Formula; Symmetry; Method; Formation enthalpy [eV per atom]; experiment
CsPuGeSe3; P21/m; r2SCAN+rVV10; -1.3; -
Sr2PtAuGa4; Amm2; r2SCAN; -0.7; -
U3O8; Cmcm; r2SCAN+U; -3.4; U3O8 (Amm2): formation enthalpy -3536 kJ/mol (298 K, combustion calorimetry)
Ti2Ni3Si4; Cmce; r2SCAN; -0.7; -
C44H30N4; P-1; r2SCAN+rVV10; 0.0; -
ScPd7Sb2; I4/mmm; r2SCAN; -0.6; -
Ba2NiPdIn4; Amm2; r2SCAN; -0.5; -
Ni4ZnAl3; P4/mmm; r2SCAN; -0.6; -
K2S3O6; Pnma; r2SCAN; -1.6; formation enthalpy -1678.2 kJ/mol (K5_1 type, 298 K)
Ba2Sc2O5; Pnma; r2SCAN; -3.4; -
K6Hg3F14; P3; r2SCAN; -2.2; -
TiIrCuZn; I-4m2; r2SCAN; -0.5; -